Simulation summary

## sinoite (disilicon dinitride oxide), +3% shear, axes [001] and [100]
PBE results
strain energy Es: 2.024 meV/atom
tangential stress: 1.774 GPa

## Ta2WCo9 (R3m), under uniaxial strain of -0.75% in the [11-20] direction
PBEsol results
lattice parameter a: 5.069 Å
cell parameter along the c axis: 18.45 Å
calculated density: 13.12 g/cm³
mean distance to the closest neighbouring atom: 2.443 Å
min. W–1NN distance: 2.502 Å
distance from W to its farthest first-shell neighbor: 2.545 Å